Calculated properties

Crystal, Space group, System, Functional, Remark, Result
InAl₃P₄, P4̄3m, "Mo_Al, an ordered alloy", r2SCAN with HSE06 band edges, a further charge may be stable, lowest stable charge state -1 e
"hydroxylated bixbyite Y2O3(111), with 3.1 bridging OH per nm²", -, "etch step *Y + *OH + HF(g) + H2O(g) → *Y-F + H2O(g) + H2O(g) (HF turning OH into H2O, with H2O as the proton's relay), 1.94 nm² cell", transition-state theory on ωB97M-V//r2SCAN+rVV10, not checked against measurements; a lower path may exist; the products lie above the transition state, "log10 k (k in s⁻¹) at 25 °C, starting from the adsorbed state 6.6; log10 k (k in s⁻¹) at 250 °C, starting from the adsorbed state 9.2; log10 k (k in s⁻¹) at 600 °C, starting from the adsorbed state 10.6"
the reaction CpH* → (Cp)* + H* on Al/Cu-terminated η2-CuAl(001) (axes b < c < a), -, -, RPBE//rev-vdW-DF2, -, "transition-state energy relative to the adsorbed reactant 0.81 eV; E_a,app (from the gas-phase reactant) 0.19 eV"
zinc blende SiGe, F4̄3m, "Au_Si, an ordered alloy, charge +1, spin 1, about C1 symmetry, nucleus: Si with 4 Ge at 2.38 to 2.42 Å, 3.98 Å from the atom with the most spin", DD-PBE0 on HSE06 geometries, the ground state is unsure, integrated spin magnetization in the atom's Voronoi volume 0.028 electrons
bixbyite In₂O₃, -, "Br_O, charge +2, spin 1/2, about C1 symmetry, nucleus: In with 4 O at 2.05 to 2.13 Å and 1 Br at 2.48 Å, 2.54 Å from the atom with the most spin", DD-PBE0 on HSE06 geometries, the isotropic part lacks core polarization, indium-115 isotropic HFC constant -15.4 MHz; anisotropic ¹¹⁵In hyperfine interaction constant b (A∥ = a + 2b) -2.21 MHz
α-cristobalite SiO2(101) with 4.9 single silanols per nm², -, "band of the umbrella of CH3 bonded to C (3 modes per cell) at the reacting site after the step O-HfCl3* + tBuOH → O-HfCl2(OtBu)* + HCl (earlier: HfCl4 binds at O-H and loses Cl as HCl), 1.6 nm² cell", rev-vdW-DF2, not checked against measurements; the product may have lower forms, IR intensity per cell with the field normal to the surface 13 km/mol
bare (110)-oriented molybdenum surface, -, "C atom (bonded to N and 3 C; one of 2 alike) of intact adsorbed SiH2(NHtBu)2, coverage 0.65 per nm²", r2SCAN ΔSCF on r2SCAN+rVV10 geometries, "its lab check passed, but had no case like this; at best metastable, as a reacted form is lower", "C 1s BE (vs. E_F, one-point calibration to experiment) 286.48 eV"
diamond-cubic Ge, -, "vanadium interstitial, at the measured lattice, charge +2, spin 3/2, about Td symmetry, nucleus: Ge with 4 Ge at 2.44 Å, 5.02 Å from the atom with the most spin, mean of 4 alike", r2SCAN on HSE06 geometries, the isotropic part lacks core polarization, isotropic ⁷³Ge hyperfine constant -4.40 MHz; anisotropic ⁷³Ge hyperfine coupling constant b (A∥ = a + 2b) -0.26 MHz
reaction Cu(hfac)(cod)* → Cu(cod)* + hfac* on Al-terminated θ-CuAl2(001) precovered with 15.9 Al per nm², -, "1.83 nm² cell, cod: 1,5-cyclooctadiene, hfac: hexafluoroacetylacetonate", harmonic transition-state theory on rev-vdW-DF2, "this method missed its lab check on clean surfaces' barriers; the saddle has no imaginary mode on a rigid slab; may be too fast, as any rise to the separated fragments isn't counted", log10 of the probability of reaction per surface impingement from the gas at 300 °C 0.0
m-HfO₂ (P21/c) with 1.56% N and 1.56% H on the anion sublattice, -, "stress-free, Hf32O62NH cell", GGA-PBEsol, not checked against measurements, ε_∞ (mean) 5.01
bare (110)-oriented copper surface, -, "ordered monolayer of the carboxylic acid C9H18O2 (R-COOH → RCOO* + ½ H2, R = octyl), 3.72 molecules per nm², 1 per cell", optB88-vdW on rev-vdW-DF2 geometries, not checked against measurements; noisy by about 0.05 eV, bare-substrate work function 4.75 eV
3C-SiC, F4̄3m, "(N_C + C_Si) complex, in its lowest form at each charge", DD-r2SCAN, not checked against measurements, lowest eigenvalue of the elastic dipole tensor in charge state 0 (positive for lattice expansion) -20.7 eV; middle principal value of the elastic dipole tensor P_ij at q = 0 (positive = expands the crystal) -20.7 eV; maximum eigenvalue of the elastic dipole tensor P_ij for q = 0 (positive = expansive) 7.8 eV
pristine monoclinic HfO₂(001), -, "surface O atom (bonded to 2 Hf, and to C of the adsorbate; level with the adsorbate-free surface's top heavy atom) beside intact adsorbed hexafluorobutadiene, coverage 0.95 per nm²", r2SCAN+rVV10, "the surface is metastable, as it has a lower form; at best metastable, as a reacted form is lower; a bond of the surface opens", minimum O–Hf bond length 2.16 angstrom; length of the longest oxygen–hafnium bond 2.25 angstrom; length of the O-C bond to the adsorbed species 1.33 angstrom
bare (0001)-oriented cobalt surface, -, "surface Co atom (bonded to 9 Co, and to S of the adsorbate; 0.1 Å above the adsorbate-free surface's top heavy atom; one of 3 alike) beside reacted SF4 (split into F2S (on Co) and 2 × F (on Co)), coverage 1.19 per nm²", r2SCAN on r2SCAN+rVV10 geometries, other products may be lower, "ground-state partial charge on Co from Bader analysis 0.02 e; QTAIM charge of Co in the presence of the core hole, including the hole's charge -0.06 e; ground-state local spin moment of Co 1.48 Bohr magnetons; local spin moment of Co in the presence of the core hole 0.36 Bohr magnetons; difference between the highest and lowest initial-state Co 2p3/2 shifts of like atoms 0.07 eV"
intermediate minimum on the potential energy surface for the gas-phase oxidative addition Ni(CO)₃ + HBr → NiHBr(CO)₃, -, "singlet, with both the old and the new bonds", ωB97X-D3(BJ), -, length of the Br–H bond that is cleaved in the reaction 1.46 angstrom; Br–H Mayer BO (bond cleaved in the reaction) 0.83; Ni-Br bond distance (bond that forms during the reaction) 2.71 angstrom; Ni-Br MBO (bond formed on reaction) 0.28; Ni-H bond distance (bond that forms during the reaction) 1.93 angstrom; Ni-H MBO (bond formed on reaction) 0.12
rutile SnO2, P42/mnm, "interstitial Mg, charge +2, no free-carrier scattering, averaged over directions", HSE06 (partly with r2SCAN force constants) + T-matrix and Boltzmann transport, the same calculation in r2SCAN missed its lab check on dopants that give free carriers; the defect's scattering is probably a little low, defect concentration n_d that lowers κ_L by 10% at room temperature 1.9e+19 cm⁻³; defect concentration n_d that lowers κ_L by 50% at room temperature 2.8e+20 cm⁻³
P occupying Sc sites at the coincidence-lattice interface of Al₃Sc(111) against N-terminated TiN(111), -, "one solute atom per 0.87 nm², matched at 1:4 surface cells, rotated by 0°, TiN strained by -3.4% and -3.4%", r²SCAN, "this method missed its lab check; an idealized interface, with no sites tried inside the TiN; the conductor would break within itself first", "Rice-Wang change in work of separation per solute atom, solute on the Al₃Sc fracture surface (negative if embrittling) -0.38 eV; change in work of separation per unit area, solute on the Al₃Sc fracture surface -0.07 J/m2"
ZrC, Fm3̄m, "in shear on (111) along [11-2], other stresses relaxed", GGA-PBEsol, -, Cauchy shear stress at 1.4% shear strain 2.52 GPa; Cauchy shear stress at 3.5% shear strain 6.37 GPa; Cauchy shear stress at 7% shear strain 12.8 GPa; Cauchy shear stress at 10.5% shear strain 19.2 GPa; Cauchy shear stress at 14% shear strain 25.2 GPa
interstitial O atom in the vicinity of the a-HfO₂/a-Al₂O₃ interface, -, "1.9 Å into the amorphous Al2O3 from interface 1, bonded to 1 Al + 2 Hf at charge +2, bonded to 2 Al + 1 Hf at charge -2", HSE06, one site in one model; a metastable level; the defect moves or rebonds away from this site; not converged with the cell's size; its depth differs with its charge; this method missed its lab check, defect level (-1/-2) above E_V of a-HfO₂ 1.89 eV; (-1/-2) charge transition level below the CBM of amorphous HfO₂ 3.66 eV; defect level (-1/-2) above E_V of a-Al₂O₃ 1.97 eV; (-1/-2) charge transition level below the CBM of amorphous Al₂O₃ 3.47 eV
otherwise H-covered Si(110), -, "those unreacted Si-H bonds that were held in place (8 per cell) around the step SiH2Cl2(g) → SiHCl2* + H* (at two bonded surface atoms (bare Si and bare Si)), 1.3 nm² cell", finite-field PBEsol, not checked against measurements; each bond is taken as a local mode, total stretching-mode intensity I_IR before the reaction step (surface-normal field) 57 km/mol
missing aluminum atom near the interface of Al₀.₅Ga₀.₅N coherently grown on GaN(0001), -, "3.5 Å into the Al0.5Ga0.5N from interface 2, the N face, (000-1), of GaN against Al0.5Ga0.5N, at a site bonded to 4 N", HSE06, one site in one model; this method missed its lab check, energy of the -1/-2 transition level relative to the valence-band edge of Al₀.₅Ga₀.₅N 2.11 eV; (-1/-2) charge transition level below the CBM of Al₀.₅Ga₀.₅N 2.04 eV; energy of the -2/-3 transition level relative to the valence-band edge of GaN 2.06 eV; (-2/-3) charge transition level below the CBM of GaN 1.15 eV; energy of the -2/-3 transition level relative to the valence-band edge of Al₀.₅Ga₀.₅N 2.48 eV; (-2/-3) charge transition level below the CBM of Al₀.₅Ga₀.₅N 1.67 eV
gaseous Ru(CO)4(PMe3), -, name: tetracarbonyl(trimethylphosphine)ruthenium, G0W0@ωB97X-D3(BJ)//ωB97X-D3(BJ), not checked against measurements, "IE of occupied level 19, numbered from the top with degenerate levels merged 34.0 eV"
anatase TiO2, I41/amd, "Ni on Ti's site, net spin 2 μB at charge +2 and 1 μB at charge +1", HSE06, "the same atoms are lower as another defect; the host also self-traps holes; from an extrapolated curve; such barriers missed their lab check, and real ones can be far lower", "classical hole-capture energy barrier from the crossing of the configuration-coordinate curves, initial charge +1 0.07 eV; E_b (Marcus), hole capture, q = +1 0.07 eV"
"amorphous mixed oxide of indium, gallium and zinc in the atomic proportions 1:1:2", -, "O atom (bonded to 2 In and 2 Zn; 3.24 Å from the defect) at an O vacancy (charge +2; the missing O was bonded to 2 In and 2 Zn; nearest metals Zn at 2.3 Å, In at 2.3 Å, In at 2.4 Å, Zn at 2.9 Å and Zn at 3.2 Å)", r²SCAN, "such values missed their lab check; a learned potential made the glass; includes a lasting rearrangement of the glass; the sign means little, as η is near 1", ¹⁷O C_Q 2.10 MHz; asymmetry parameter of the nuclear quadrupole interaction 0.93
beta-Si₃N₄, -, "H_N, 2c (on the threefold axis) N site, charge -2, H relaxed off the site, like an interstitial beside a vacancy", GGA-PBEsol, "rough, as an atom is too loosely held to be harmonic", on-site spring constant k_min of hydrogen in the most compliant direction 2.6 eV/Å²; middle eigenvalue of the on-site force-constant matrix of H 5.3 eV/Å²; on-site force constant of H along the stiffest direction 11.5 eV/Å²
zinc-blende GaAs, F-43m, "C on As's site next to a vacancy of Ga, net spin 2 μB at charge -2 and 1 μB at charge -3", r²SCAN, the pair isn't bound at some charges, configuration coordinate displacement ΔQ for the -2/-3 transition 2.16 amu^½ Å; maximum ionic displacement between the -2 and -3 charge states 0.09 angstrom
the aqueous cleavage of the Si-Si bond of SiF3-Si(SiH3)(GeH3)2 (a cluster model of SiGe) by OH⁻, -, "3 further explicit waters, etchant at 1 mol/L, associative path", r2SCAN-D4/SMD//B3LYP-D4, "this method missed its lab check; in ωB97M-V/SMD it lies below a neighboring minimum, so is no barrier from that side", "G(TS3, H transfer) − G(isolated reactants) at 25 °C -45.9 kJ mol⁻¹"
HCp adsorbed on the iridium (100) surface, -, -, r2SCAN+rVV10//rev-vdW-DF2, the same calculation in rev-vdW-DF2 missed its lab check, E_ad (negative = bound) -3.44 eV; formation energy ΔE_f with respect to gaseous CH₄ and H₂ 3.33 eV
dissociation of SiH₂Cl₂* into SiHCl₂* and H* on the Si-terminated NbSi₂(101̄2) surface precovered with 13.7 Si atoms/nm², -, 1.53 nm² cell, rev-vdW-DF2, not checked against measurements; the surface itself rearranges; the layer has a lower arrangement that the search missed, energy of reaction with all species adsorbed separately -0.89 eV
reaction Ru(C2H5)Cp(CO)2* → Ru(C2H5)(CO)2* + (Cp)* on Ru(10-15) precovered with 11.8 H per nm², -, 1.69 nm² cell, harmonic transition-state theory on rev-vdW-DF2, "this method missed its lab check on clean surfaces' barriers; the barrier may be too high, as the path starts above the reactants' lowest state; DFT didn't follow the whole path; may be too fast, as any rise to the separated fragments isn't counted", "log10(k_f/s⁻¹) at 200 °C 1.9; log10(k_f/s⁻¹) at 300 °C 3.8; log10(k_f/s⁻¹) at 400 °C 5.1; log10 of the reactive sticking coefficient at 300 °C, neglecting site blocking by the layer 0.0"
reaction AlH3(N(CH3)3)* → AlH2(N(CH3)3)* + H* on Al-terminated Al3Ti(110) precovered with 7.1 CH3 per nm², -, 1.4 nm² cell, harmonic transition-state theory on r2SCAN+rVV10//rev-vdW-DF2, "the same calculation in rev-vdW-DF2 missed its lab check on clean surfaces' barriers; the layer has a lower arrangement that the search missed; the layer rearranges into a higher form than its reference, and a lower one may exist; the search may have missed a lower arrangement of the layer; the layer is metastable; may be too fast, as any rise to the separated fragments isn't counted", "log10 of the reactive sticking coefficient at 300 °C, neglecting site blocking by the layer 0.0"
SiFN(CH₃)₂* → SiN(CH₃)₂* + F* on Si/Ti-terminated Ti₅Si₃(0001), -, -, r2SCAN+rVV10//rev-vdW-DF2, "the same calculation in rev-vdW-DF2 missed its lab check; run without spin, with rev-vdW-DF2's change with spin added; the program warned about an electronic state; the barrier may be too low, as DFT didn't follow the whole path", transition-state energy relative to the adsorbed reactant 0.39 eV